Simulation summary

[DFT-PBEsol] tetragonal V2WRh (P4/mmm), (110) surface, slab thickness = 8.6 Å: electron work function = 4.8 eV
[DFT-HSE06] Sc4FeGa, (010) film, about 12 Å thick (on the ordered crystal's own axes), with Ti for the outermost Sc: electron work function = 3.7 eV
[HISS] V, slab cut parallel to the (111) plane, ≈8 Å thick, V → Ta substitution at the outermost V sites: electron work function = 3.1 eV
[DFT-r2SCAN] hexagonal Sc8Te (P-62m), (10-10) surface, slab thickness = 14.5 Å: electron work function = 3.4 eV
[HSE12s] AuCrTe2 (R-3m), (11-20) surface, 9.9 Å film (remark: doubtful: this k-mesh is coarse for a metal): electron work function = 5.6 eV
[DFT-PBEsol] InSn3Se4 (P4/mmm), (110) surface, 5.9 Å film (remark: doubtful): electron work function = 4.2 eV
[BEEF-vdW] tetragonal Mg5Zn4 (I4/mmm), (100) surface, slab thickness = 8.7 Å: electron work function = 3.6 eV
[optPBE-vdW] Pd2Ga2Al (P-3m1), (0001) surface, 10.3 Å film: electron work function = 4.5 eV